Calculated properties

Q: What does PET-MAD-S 1.6 (machine-learned potential) give for AgCuZnSiSe4 in I-4 ((100) biaxial strain, ε = +0.5%) (remark: without LO-TO splitting)?
A: The highest Γ-point phonon frequency is 391 1/cm.

Q: What does DFT-HSE06 give for Ca2YS3 in P-3m1 (+3% uniaxial strain along [0001], other dimensions held)?
A: The lowest optical phonon frequency at Γ (imaginary shown as negative) is 111.0 1/cm.

Task: estimate the r2SCAN+D3(BJ) result for BSeCl in Amm2.
Answer: highest Gamma-point phonon wavenumber of the calculated cell 1024 1/cm

Task: estimate the mBEEF result for Au2Sb in P63/mmc (remark: doubtful: it includes the strain energy of another functional's geometry).
Answer: ΔH_f -0.11 eV per atom

Q: What does DFT-r2SCAN give for Au6LiAg in Cmmm (+1.5% uniaxial strain parallel to [010])?
A: The electronic density of states near the Fermi level (within about 0.2 eV) is 0.266 states/eV per atom, the strain energy is 0.656 meV atom⁻¹ and the uniaxial stress (+ tensile, − compressive) is 0.692 GPa.

Q: What does DFT-PBEsol give for ordered LaHf0.5Zr0.5Ge in Immm (remark: without LO-TO splitting)?
A: The highest Γ-point phonon frequency is 200 1/cm.

Q: What does MACE-MPA-0 (machine-learned potential) give for Sc3In3AlN7 in R3m?
A: The ΔH_f is -0.84 eV per atom.

Q: What does DFT-PBEsol give for ordered Sn0.5Ge0.5InN2 in I-42m?
A: The ΔH_f is 0.12 eV per atom.

Q: What does WC give for W4RhAl5 in P4/m?
A: The electronic density of states near the Fermi level (within about 0.2 eV) is 0.597 states/eV per atom.

Q: What does DFT (LDA) give for Au2ZnSnTe4 in I-4?
A: The ΔH_f is -0.11 eV per atom.

Q: What does DFT-PBEsol give for LiVPd2 in P4/mmm?
A: The lowest optical phonon frequency at Γ (imaginary shown as negative) is 105.5 1/cm.

Q: What does SCAN+rVV10 give for Si4Ge3Sn in Cm (-3% biaxial strain in the (001) plane, other dimensions held)?
A: The electronic density of states near the Fermi level (within about 0.2 eV) is 0.032 states/eV per atom.

Q: What does GAM give for Ag2GeTe2S in Cmc21 (P = 3 GPa)?
A: The lowest optical phonon frequency at Γ (imaginary shown as negative) is 16.86 1/cm.

Task: estimate the vdW-DF3-opt2 result for AgCd2GaS4 in I-42m.
Answer: hole conductivity effective mass (directional harmonic mean) 0.354 m_e

Task: estimate the rev-vdW-DF2 result for InAl3PSb3 in R3m.
Answer: m_e* 0.16 m_e

Q: What does DFT-PBEsol give for Pt3Tl in Pm-3m?
A: The electronic density of states near the Fermi level (within about 0.4 eV) is 0.726 states/eV per atom, the Voigt–Reuss–Hill shear modulus is 59.14 GPa, the polycrystalline Young's modulus (Hill) is 162.6 GPa, the highest Gamma-point phonon wavenumber of the calculated cell is 172.9 1/cm, the VRH Poisson's ratio is 0.375 and the v_L (polycrystal) is 3.849 km s⁻¹.

Task: estimate the vdW-DF-cx result for Ca2CuSi in Fm-3m (using the Ca2AgSi cell parameters).
Answer: electronic density of states near the Fermi level (within about 0.2 eV) 0.459 states/eV per atom and mean Fermi speed 5.078 10⁵ m/s

Task: estimate the SevenNet-l3i5 (machine-learned potential) result for ZrNbF6 in Fm-3m.
Answer: ΔH_f -3.04 eV per atom

Q: What does DFT-HSE06 give for InAlN2 in R-3m (+1.6% biaxial strain in the (11-20) plane)?
A: The computed energy band gap is 2.84 eV.
When Al0.5In0.5N (alloy, wurtzite, P63mc) is measured, the optical gap is 2.56 eV (film, sputtered on sapphire, degenerate n-type 10^20-10^21 cm-3, Burstein-Moss shifted).

Q: What does DFT-PBEsol give for La2Hf2O5Se2 in I4/mmm?
A: The Debye temperature Θ_D from the average sound velocity is 344.7 K.

Task: estimate the B3PW91 result for RbZnInBr6 in P312.
Answer: computed E_g (direct) 4.243 eV

Q: What does DFT-r2SCAN give for TiPt2Ni in P4/mmm (on the lattice of ZrPt2Ni)?
A: The mean NN distance is 2.777 Å and the ⟨d_NN⟩ (Ti site, 12-fold coordination) is 2.782 Å.

Task: estimate the AM05 result for La2AuAl7 in P-4m2.
Answer: electronic density of states near the Fermi level (within about 0.2 eV) 0.285 states/eV per atom

Task: estimate the OFR2 result for WAl5 in R32 (+1.2% uniaxial strain parallel to [1-100]).
Answer: cell volume per atom 15.1 Å³ per atom

Q: What does r2SCAN+rVV10 give for Pd5InSb in P4/mmm?
A: The ΔH_f is -0.52 eV per atom.

Q: What does GFN1-xTB (tight binding) give for In2AlP2As in P3m1 ((0001) biaxial strain, ε = -0.5%)?
A: The strain energy is 0.461 meV atom⁻¹ and the average in-plane stress (tensile positive) is -0.611 GPa.

Task: estimate the r2SCAN+rVV10 result for ScIrCo4 in F-43m.
Answer: electronic density of states near the Fermi level (within about 0.2 eV) 0.781 states/eV per atom, spin polarization around the Fermi energy -61.85 % and largest atomic spin magnetic moment 1.897 μ_B

Q: What does evGW@r2SCAN give for Cu2CdGeSe3Te in Cm (+0.5% uniaxial strain parallel to [010])?
A: The computed E_g (direct) is 0.263 eV.

Task: estimate the DFT-HSE06 result for ZrNi5 in Cmmm (on the lattice of TiNi5).
Answer: lowest optical phonon frequency at Γ (imaginary shown as negative) 160.2 1/cm

Q: What does DFT-HSE06 give for zinc gallium sulfide in I-42m?
A: The volumetric mass density is 3.746 g/cm3, the mean NN distance is 2.303 Å, the cell parameter a is 5.205 Å, the cell parameter along the c axis is 10.90 Å and the S–neighbour distance averaged over the 3 closest atoms is 2.312 Å.
In the lab, ZnGa2S4 (I-42m) shows a = 5.297 Å (tetragonal, powder, XRD). In the lab, ZnGa2S4 (defect chalcopyrite, I-4) shows a density of 3.8 g/cm³ (structure uncertain).

Q: What does HISS give for Ir2Zn3 in R-3m?
A: The cell volume per atom is 13.8 Å³ per atom.

Q: What does DFT-r2SCAN give for Zr6WPt in I4/mmm (-2.4% uniaxial strain parallel to [110]) (remark: without LO-TO splitting)?
A: The highest Γ-point phonon frequency is 202 1/cm.